First-principles data

## a-InGaZnO$_4$ at a low density of 5.24 g/cm³, O atom (bonded to 1 Ga and 2 Zn; 3.90 Å from the defect) at an O vacancy (charge +2; the missing O was bonded to 1 In and 3 Zn; nearest metals In at 2.2 Å, Zn at 2.3 Å, Zn at 2.4 Å, Zn at 2.5 Å and Ga at 3.6 Å)
DFT (r2SCAN) results
remark: such values missed their lab check; a learned potential made the glass; includes a lasting rearrangement of the glass
C_Q(¹⁷O): 4.43 MHz
η (EFG): 0.53